Calculations on SO₂ adsorbed on silicon (100)-(2×1) terminated with one Cl per dimer atom (non-dissociative adsorption, θ = 0.85 nm⁻²) with ωB97M-V//r2SCAN+rVV10 (remark: not checked against measurements; at best metastable, as a reacted form is lower in r2SCAN+rVV10) yield an E_ads (negative for stable adsorption) of -0.19 eV.
Calculations on RuO4 adsorbed on hydroxylated α-Al2O3(0001), with 15.3 bridging OH per nm² (coverage 0.73 per nm², intact) with r2SCAN+rVV10 (remark: not checked against measurements; the gap nearly closes, so it's sensitive to the cell and method) yield an E_ads (negative for stable adsorption) of -0.64 eV.
Calculations on BCl3 adsorbed on α-cristobalite SiO2(101) with 4.9 single silanols per nm² (coverage 0.61 per nm², intact) with RPBE-D3//r2SCAN+rVV10 (remark: the same calculation in r2SCAN+rVV10 missed its lab check) yield an E_ads (negative for stable adsorption) of -0.40 eV.
Calculations on InMe3 adsorbed on bare rutile TiO2(110) (non-dissociative adsorption, θ = 0.87 nm⁻²) with r2SCAN+rVV10 (remark: not checked against measurements; depends on the slab's thickness; at best metastable, as a reacted form is lower in r2SCAN+rVV10) yield an E_ads (negative for stable adsorption) of -1.05 eV.